Calculated properties

We ran r²SCAN on La₄Cu₃Au (#25) and found that its mean Bader charge (La) is 1.24 e, its mean Bader charge (Cu) is -1.12 e and its mean Bader charge (Au) is -1.59 e.

We ran r²SCAN on LuCo₂Ge₂ (#139) and found that its mean Bader charge (Lu) is 1.70 e, its mean Bader charge (Co) is -0.28 e and its mean Bader charge (Ge) is -0.57 e.

When LiAcTeO₅ (#15) is calculated with r²SCAN, the mean Bader charge (Li) is 0.90 e, the mean Bader charge (Ac) is 2.37 e, the mean Bader charge (Te) is 3.46 e and the mean Bader charge (O) is -1.35 e.

When double perovskite Ca₂MnWO₆ is calculated with r2SCAN+U, the mean Bader charge (Ca) is 1.61 e, the mean Bader charge (Mn) is 1.57 e, the mean Bader charge (W) is 3.17 e and the mean Bader charge (O) is -1.33 e.

When LiPaBr5 (C2/c) is calculated with r2SCAN+rVV10, the mean Bader charge (Li) is 0.90 e, the mean Bader charge (Pa) is 2.33 e and the mean Bader charge (Br) is -0.65 e.

We ran r²SCAN on CoMn₂S₄ (#12) and found that its mean Bader charge (Co) is 0.91 e, its mean Bader charge (Mn) is 1.31 e and its mean Bader charge (S) is -0.88 e.

When SrIn₄ (#12) is calculated with r²SCAN, the mean Bader charge (Sr) is 1.37 e and the mean Bader charge (In) is -0.34 e.

When Ba₃YSb₃ (#15) is calculated with r2SCAN+rVV10, the mean Bader charge (Ba) is 1.27 e, the mean Bader charge (Y) is 1.68 e and the mean Bader charge (Sb) is -1.83 e.